Calculated properties

We ran r²SCAN+rVV10//rev-vdW-DF2 on NH2NH adsorbed on Ru(0001) precovered with 0.6 cymene per nm² (1.59 nm² cell, cymene: p-cymene) (remark: the same calculation in rev-vdW-DF2 missed its lab check on clean surfaces) and found that its formation energy referenced to gas-phase NH₃ and H₂ is 0.23 eV.
When chain-C6 adsorbed on Mo(321) (chain-C6: a chain of bare carbon atoms) is calculated with rev-vdW-DF2 (remark: this method missed its lab check), the formation energy referenced to gas-phase CH₄ and H₂ is 6.63 eV.
We ran DD-PBE0 on self-trapped holes (a peroxide at charge +2) in amorphous InGaZnO4 of low density (5.53 g/cm³) (on atoms within a few Å of an O site at the top of the valence band, originally bonded to Ga at 2.00 Å, Zn at 2.06 Å, In at 2.08 Å, In at 2.16 Å, Fermi level at the conduction band minimum, against the perfect film) (remark: a learned potential made the glass; not checked against measurements, and a related check on crystals missed; one site in one model; includes a lasting rearrangement of the glass) and found that its formation energy in charge state +2 is 4.77 eV.
When a Si vacancy (V_Si) near the interface of SiO₂ with the polar basal faces of 4H-SiC (0.7 Å into the 4H-SiC from interface 1, the Si face, (0001), of 4H-SiC against SiO2, at a site bonded to 3 C + 1 O, Fermi level at the VBM of 4H-SiC, against Si) is calculated with DFT-HSE06 (remark: one site in one model; includes a wider rearrangement of the stack; its rebonding leaves an atom further out short of a bond; a broken-symmetry spin state; not checked against measurements), the defect formation energy in charge state -1 is 9.64 eV.
We ran optB88-vdW//rev-vdW-DF2 on P2 on the (111) surface of iridium (remark: the same calculation in rev-vdW-DF2 missed its lab check) and found that its formation energy referenced to gas-phase PH₃ and H₂ is -3.33 eV.
We ran RPBE//rev-vdW-DF2 on SiBrCH₃* on Si-terminated TiSi₂(021) (C49 phase, cell with a < c < b) (remark: the same calculation in rev-vdW-DF2 missed its lab check; some starts fell apart, so it may be short-lived) and found that its formation energy referenced to gas-phase CH₄, SiH₄, HBr and H₂ is -0.59 eV.
We ran optB86b-vdW on r²SCAN geometries on a neutral vacant N site in TiAlN₂ (I4₁/amd, tetragonal) (chemically ordered alloy) (remark: not checked against measurements) and found that its formation energy relative to N₂ is 3.96 eV.
We ran optB88-vdW//rev-vdW-DF2 on atomic P adsorbed on Rh(211) (remark: the same calculation in rev-vdW-DF2 missed its lab check) and found that its formation energy referenced to gas-phase PH₃ and H₂ is -2.78 eV.
When CH₃NC(CH₃)NC adsorbed on the Al/Ni-terminated NiAl(110) surface is calculated with RPBE//rev-vdW-DF2 (remark: the same calculation in rev-vdW-DF2 missed its lab check), the formation energy relative to CH₄(g), NH₃(g) and H₂(g) is 6.54 eV.
When Mo(cyclo[CCHCHCHCH]) adsorbed on Mo/N-terminated β-Mo2N(001) is calculated with r²SCAN+rVV10//rev-vdW-DF2 (remark: the same calculation in rev-vdW-DF2 missed its lab check), the formation energy relative to Mo(s), CH₄(g) and H₂(g) is 6.23 eV.
We ran rev-vdW-DF2 on C2 adsorbed on the Si-terminated (101̄1) surface of hexagonal MoSi₂ (remark: this method missed its lab check) and found that its formation energy referenced to gas-phase CH₄ and H₂ is 3.75 eV.
When F on O's site in amorphous Ga-Zn oxide (Ga:Zn = 5:1) (at an O site originally bonded to Ga at 1.81 Å, Ga at 1.84 Å, Zn at 2.08 Å, Fermi level at the conduction band minimum, against ½F2 and ½O2) is calculated with DFT-r2SCAN (remark: a learned potential made the glass; not checked against measurements; one site in one model), the formation energy in charge state +1 is 0.03 eV and the formation energy in charge state -1 is 0.70 eV.
We ran RPBE//rev-vdW-DF2 on COH adsorbed on W(110) (remark: the same calculation in rev-vdW-DF2 missed its lab check) and found that its formation energy relative to CH₄(g), H₂O(g) and H₂(g) is 1.20 eV.
When Al(Me-amd)(CH₃) on the Al/Rh-terminated RhAl(110) surface (Me-amd: N,N'-dimethylacetamidinate) is calculated with RPBE//rev-vdW-DF2 (remark: the same calculation in rev-vdW-DF2 missed its lab check), the ΔE_form (ref. Al(s), CH₄(g), NH₃(g), H₂(g)) is 4.34 eV.